Computed values

CuTeSe (110) surface in P213, no. 198, 8.9 Å thick
functional: LDA
work function φ: 5.13 eV

AgInBi in Immm, (001) surface, 11.7 Å film
functional: LDA
work function φ: 4.34 eV